First-principles data

In2S3 (space group C2/m)
functional: r²SCAN
heat of formation: -0.74 eV per atom
experiment: In2S3 (I41/amd): formation enthalpy = -355.6 kJ/mol (298 K)

monoclinic Cu3O8Y3 (space group Cm, no. 8)
functional: r²SCAN
heat of formation: -2.36 eV per atom

LuCoGe (space group Pnma)
functional: r²SCAN
heat of formation: -0.64 eV per atom

Mg2RuH6 (space group Fm-3m)
functional: PBE
heat of formation: -0.33 eV per atom

MgBeH4 (space group C2221)
functional: r²SCANh
heat of formation: -0.15 eV per atom

P2Te3 (space group Cm)
functional: r²SCAN+rVV10
heat of formation: 0.17 eV per atom

monoclinic O6Te2Th (space group P21/c, no. 14)
functional: r²SCAN
heat of formation: -2.13 eV per atom

Na5VO4F2 (space group P21)
functional: r²SCAN
heat of formation: -2.51 eV per atom

monoclinic F2Ga2O10S3 (space group Cm, no. 8)
functional: r²SCAN+rVV10
heat of formation: -1.72 eV per atom

trigonal F2Ni4O3 (space group P-3m1, no. 164)
functional: PBE
heat of formation: -0.96 eV per atom

Fe3O5 (space group C2/c)
functional: r²SCAN+U
heat of formation: -1.48 eV per atom

tetragonal As4CeZr (space group P4mm, no. 99)
functional: r²SCAN
heat of formation: -0.97 eV per atom

rhombohedral C5TiW4 (space group R3m, no. 160)
functional: r²SCAN
heat of formation: -0.30 eV per atom

triclinic CaGeO5Zr (space group P-1, no. 2)
functional: r²SCAN
heat of formation: -2.98 eV per atom

CoS2O7 (space group C2)
functional: r²SCAN+U
heat of formation: -1.43 eV per atom

FeNi2Ir (space group P4/mmm)
functional: PBE
heat of formation: -0.05 eV per atom

hexagonal BeN4Si2Sr (space group P-62c, no. 190)
functional: r²SCAN
heat of formation: -1.44 eV per atom

orthorhombic AlCa2Pt (space group Amm2, no. 38)
functional: r²SCAN
heat of formation: -0.72 eV per atom

tetragonal FeO2Tl (space group I-42d, no. 122)
functional: r²SCAN+U
heat of formation: -1.32 eV per atom

orthorhombic F7LaMo (space group Pmmn, no. 59)
functional: r²SCAN+rVV10
heat of formation: -3.49 eV per atom

TlSr2PoO6 (space group P21/c)
functional: r²SCAN
heat of formation: -1.84 eV per atom

hexagonal LiNSn (space group P63mc, no. 186)
functional: optB86b-vdW
heat of formation: -0.29 eV per atom

rock-salt PY
functional: PBE
heat of formation: -1.67 eV per atom
experiment: formation enthalpy = -73.7 kcal/mol (NaCl type)

DyS (space group Fm-3m)
functional: r²SCAN+rVV10
heat of formation: -2.31 eV per atom